First-principles data

With r2SCAN meta-GGA, we obtain for rhombohedral Rh-Pt-Sn compound Rh2PtSn4 in R-3m an unscreened Drude plasma energy of 5.67 eV, an unscreened plasma energy (minimum over polarisation directions) of 3.80 eV, a lowest plasmon excitation energy of 15.27 eV, a plasmonic FOM (−Re ε/Im ε) at 633 nm of 0.05, an opaque-surface solar absorptance α_sol of 40 % and a T_vis of a 10 nm film of 32 %.
Calculations on Ti2Pd3In in P-3m1 with r2SCAN meta-GGA yield an unscreened Drude plasma energy of 2.30 eV, an unscreened plasma energy (minimum over polarisation directions) of 2.19 eV, a lowest plasmon excitation energy of 11.63 eV, an opaque-surface solar absorptance α_sol of 46 %, a T_vis of a 10 nm film of 33 % and a spectral extent of optical hyperbolicity of 0.00 eV.
With r2SCAN meta-GGA, we obtain for trigonal Sc-Zn-Ga compound Sc3Zn2Ga in P-3m1 an unscreened Drude plasma energy of 3.66 eV, an unscreened plasma energy (minimum over polarisation directions) of 3.59 eV, a lowest plasmon excitation energy of 13.68 eV, an opaque-surface solar absorptance α_sol of 48 %, a T_vis of a 10 nm film of 23 % and a spectral extent of optical hyperbolicity of 0.00 eV.
With r2SCAN meta-GGA, we obtain for monoclinic Zr6C2O3N in C2/m an unscreened Drude plasma energy of 5.91 eV, an unscreened plasma energy (minimum over polarisation directions) of 3.63 eV, a lowest plasmon excitation energy of 16.05 eV, a plasmonic FOM (−Re ε/Im ε) at 633 nm of 0.34, an opaque-surface solar absorptance α_sol of 29 % and a T_vis of a 10 nm film of 31 %.
With r2SCAN meta-GGA, we obtain for Sr2IrSi3 in Fmmm an unscreened Drude plasma energy of 3.17 eV, an unscreened plasma energy (minimum over polarisation directions) of 0.88 eV, a lowest plasmon excitation energy of 2.41 eV, an energy width of the transparent range above the plasmon of 0.00 eV, a plasmonic FOM (−Re ε/Im ε) at 633 nm of 0.15 and an opaque-surface solar absorptance α_sol of 50 %.
With r2SCAN meta-GGA, we obtain for tetragonal Ca2Cu3AuAs4 (calcium copper gold arsenide) in P-4m2 an unscreened Drude plasma energy of 4.30 eV, an unscreened plasma energy (minimum over polarisation directions) of 2.42 eV, a lowest plasmon excitation energy of 14.85 eV, an opaque-surface solar absorptance α_sol of 48 %, a T_vis of a 10 nm film of 33 % and a spectral extent of optical hyperbolicity of 0.51 eV.
Calculations on ZrPd5Si in P4/mmm with r2SCAN meta-GGA yield an unscreened Drude plasma energy of 2.93 eV, an unscreened plasma energy (minimum over polarisation directions) of 2.75 eV, an opaque-surface solar absorptance α_sol of 44 %, a T_vis of a 10 nm film of 13 %, a spectral extent of optical hyperbolicity of 0.00 eV and an interband ε2 averaged over 800–2500 nm of 22.
Calculations on rhombohedral ordered Hf0.375Zr0.625N in R-3m with r2SCAN meta-GGA yield an unscreened Drude plasma energy of 7.56 eV, an unscreened plasma energy (minimum over polarisation directions) of 7.17 eV, a lowest plasmon excitation energy of 3.35 eV, an energy width of the transparent range above the plasmon of 0.01 eV, a plasmonic FOM (−Re ε/Im ε) at 633 nm of 8.1 and an opaque-surface solar absorptance α_sol of 11 %.
Calculations on CaUP2 in R-3m with r2SCAN meta-GGA yield an unscreened Drude plasma energy of 1.74 eV, a lowest plasmon excitation energy of 16.30 eV, an opaque-surface solar absorptance α_sol of 65 %, a T_vis of a 10 nm film of 42 % and an interband ε2 averaged over 800–2500 nm of 4.9.
With r2SCAN meta-GGA, we obtain for LaMgPd5P2 in P4/mmm an unscreened Drude plasma energy of 3.49 eV, an unscreened plasma energy (minimum over polarisation directions) of 2.93 eV, a lowest plasmon excitation energy of 13.18 eV, a plasmonic FOM (−Re ε/Im ε) at 633 nm of 0.44, an opaque-surface solar absorptance α_sol of 41 % and a T_vis of a 10 nm film of 26 %.
Calculations on tetragonal Cu2Au3Ge (copper gold germanide) in P4/mmm with r2SCAN meta-GGA yield an unscreened Drude plasma energy of 6.83 eV, a plasmonic FOM (−Re ε/Im ε) at 633 nm of 1.0, an opaque-surface solar absorptance α_sol of 24 %, a T_vis of a 10 nm film of 27 %, a spectral extent of optical hyperbolicity of 0.00 eV and an interband ε2 averaged over 800–2500 nm of 51.
With r2SCAN meta-GGA, we obtain for orthorhombic Ta2BC in Cmcm an unscreened Drude plasma energy of 5.16 eV, an unscreened plasma energy (minimum over polarisation directions) of 4.99 eV, a lowest plasmon excitation energy of 23.34 eV, an opaque-surface solar absorptance α_sol of 45 %, a T_vis of a 10 nm film of 27 % and a spectral extent of optical hyperbolicity of 0.00 eV.
Calculations on orthorhombic Y-Pd-Ga compound YPdGa4 in Cmcm with r2SCAN meta-GGA yield an unscreened Drude plasma energy of 4.60 eV, an unscreened plasma energy (minimum over polarisation directions) of 3.65 eV, a lowest plasmon excitation energy of 14.15 eV, a plasmonic FOM (−Re ε/Im ε) at 633 nm of 0.25, an opaque-surface solar absorptance α_sol of 34 % and a T_vis of a 10 nm film of 15 %.
With r2SCAN meta-GGA, we obtain for tetragonal Sc-Ni-Pd-Au compound ScNiPdAu in I-4m2 an unscreened Drude plasma energy of 4.36 eV, an unscreened plasma energy (minimum over polarisation directions) of 3.63 eV, a lowest plasmon excitation energy of 11.00 eV, an opaque-surface solar absorptance α_sol of 44 %, a T_vis of a 10 nm film of 22 % and a spectral extent of optical hyperbolicity of 0.00 eV.
Calculations on Sc2TiIr5B2 in P4/mbm with r2SCAN meta-GGA yield an unscreened Drude plasma energy of 3.46 eV, an unscreened plasma energy (minimum over polarisation directions) of 0.86 eV, a lowest plasmon excitation energy of 21.55 eV, an opaque-surface solar absorptance α_sol of 47 %, a T_vis of a 10 nm film of 19 % and a spectral extent of optical hyperbolicity of 0.56 eV.
With r2SCAN meta-GGA, we obtain for Cu5Al2Si in I4/mmm an unscreened Drude plasma energy of 7.49 eV, an unscreened plasma energy (minimum over polarisation directions) of 7.28 eV, a lowest plasmon excitation energy of 17.39 eV, a plasmonic FOM (−Re ε/Im ε) at 633 nm of 1.1, an opaque-surface solar absorptance α_sol of 27 % and a T_vis of a 10 nm film of 26 %.
With r²SCAN+rVV10, we obtain for monoclinic TaMo2Se6 (tantalum molybdenum selenide) in C2/m an unscreened Drude plasma energy of 1.52 eV, an unscreened plasma energy (minimum over polarisation directions) of 0.45 eV, a lowest plasmon excitation energy of 21.07 eV, an opaque-surface solar absorptance α_sol of 61 %, a T_vis of a 10 nm film of 42 % and a spectral extent of optical hyperbolicity of 0.00 eV.
With r2SCAN meta-GGA, we obtain for orthorhombic Rh-Pd-Pt-Ga compound RhPd2PtGa2 in Pmc2_1 an unscreened Drude plasma energy of 3.48 eV, an unscreened plasma energy (minimum over polarisation directions) of 2.73 eV, a plasmonic FOM (−Re ε/Im ε) at 633 nm of 0.36, an opaque-surface solar absorptance α_sol of 38 %, a T_vis of a 10 nm film of 24 % and a spectral extent of optical hyperbolicity of 0.00 eV.
With r2SCAN meta-GGA, we obtain for orthorhombic SrRh5As2 (strontium rhodium arsenide) in Immm an unscreened Drude plasma energy of 3.54 eV, an unscreened plasma energy (minimum over polarisation directions) of 3.19 eV, a lowest plasmon excitation energy of 14.27 eV, a plasmonic FOM (−Re ε/Im ε) at 633 nm of 0.19, an opaque-surface solar absorptance α_sol of 40 % and a T_vis of a 10 nm film of 23 %.
With r2SCAN meta-GGA, we obtain for cubic Ni-Ga compound Ni7Ga in Fm-3m an unscreened Drude plasma energy of 5.10 eV, a plasmonic FOM (−Re ε/Im ε) at 633 nm of 0.57, an opaque-surface solar absorptance α_sol of 29 %, a T_vis of a 10 nm film of 24 % and an interband ε2 averaged over 800–2500 nm of 54.
Calculations on Y4Pd2Ga5 in P2/m with r2SCAN meta-GGA yield an unscreened Drude plasma energy of 4.07 eV, an unscreened plasma energy (minimum over polarisation directions) of 3.20 eV, a lowest plasmon excitation energy of 13.16 eV, a plasmonic FOM (−Re ε/Im ε) at 633 nm of 0.42, an opaque-surface solar absorptance α_sol of 37 % and a T_vis of a 10 nm film of 29 %.
With r2SCAN meta-GGA, we obtain for hexagonal Ta-Rh-Ga compound TaRhGa in P6_3/mmc an unscreened Drude plasma energy of 5.58 eV, an unscreened plasma energy (minimum over polarisation directions) of 4.30 eV, a lowest plasmon excitation energy of 21.41 eV, a plasmonic FOM (−Re ε/Im ε) at 633 nm of 0.21, an opaque-surface solar absorptance α_sol of 39 % and a T_vis of a 10 nm film of 22 %.
With r2SCAN meta-GGA, we obtain for monoclinic Mg-Ni-Ga compound Mg3Ni4Ga2 in C2/m an unscreened Drude plasma energy of 5.07 eV, an unscreened plasma energy (minimum over polarisation directions) of 3.77 eV, a lowest plasmon excitation energy of 14.01 eV, a plasmonic FOM (−Re ε/Im ε) at 633 nm of 0.51, an opaque-surface solar absorptance α_sol of 37 % and a T_vis of a 10 nm film of 35 %.
Calculations on cubic Y-Mg-Ag compound Y2MgAg in Fm-3m with r2SCAN meta-GGA yield an unscreened Drude plasma energy of 3.85 eV, a lowest plasmon excitation energy of 10.87 eV, a plasmonic FOM (−Re ε/Im ε) at 633 nm of 0.18, an opaque-surface solar absorptance α_sol of 45 %, a T_vis of a 10 nm film of 39 % and an interband ε2 averaged over 800–2500 nm of 23.